Calculated properties

At the DD-RSH-CAM level, SnO₂ (Cc, No. 9) shows a computed band gap of 6.4 eV. In the lab, SnO2 (P42/mnm) shows a band gap of 3.5 eV (approximate).
According to DFT (PBEsol), In₂ScYN₄ (P4mm, No. 99) has a computed band gap of 0.5 eV.
At the MS2 level, CsH2I (Pmmn) (+2.4% biaxial strain in the (001) plane, other dimensions held) shows a computed band gap of 4.9 eV.
At the WC level, ScYO₃ (R3c, No. 161) shows a computed band gap of 4.5 eV. As measured, ScYO3 (amorphous) has a band gap of 6.0 eV (film).
At the PBEsol+SOC level, AuKCs₂F₆ (Fm-3m, No. 225) (remark: doubtful: a missing or small moment may come from starting with too little spin, or none) shows a computed band gap of 0.0 eV.
At the hybrid DFT (HSE06) level, Ag3Ga (Pm-3m) (-0.8% biaxial strain in the (111) plane) shows a computed band gap of 0.0 eV.
At the hybrid DFT (HSE06) level, NdNiSi3 (I4mm) shows a computed band gap of 0.0 eV.
At the PBEsol+DMFT level, Ni₄Fe (Immm, No. 71) (+1.5% equibiaxial strain in (100)) shows a computed band gap of 0.0 eV.
According to HSE06+D3, H₂AlCl₅ (P1, No. 1) has a computed band gap of 6.9 eV.
At the hybrid DFT (HSE06) level, Ge₂RuNbO₆ (R3, No. 146) (remark: doubtful) shows a computed band gap of 0.3 eV.
At the DFT (LDA) level, CdPt₂ (P-3m1, No. 164) shows a computed band gap of 0.0 eV.
According to DFT (PBEsol), CdPb₄Se₅ (I4/m, No. 87) has a computed band gap of 0.5 eV.
At the hybrid DFT (HSE06) level, SnPb₄S₃TeSe (Imm2, No. 44) (remark: doubtful: the cells may differ in a second way, such as a distortion that only some of them made, so their differences needn't come from the stated change) shows a computed band gap of 0.6 eV.
At the DFT (r2SCAN) level, In₂Au₄PBi (I4/mmm, No. 139) shows a computed band gap of 0.0 eV.
According to hybrid DFT (HSE06), ZnMgC₂N₄ (R-3m, No. 166) ((1+1) SL) has a computed band gap of 4.2 eV.
At the optB88-vdW level, Pb2TeI2 (R-3m) shows a computed band gap of 1.6 eV.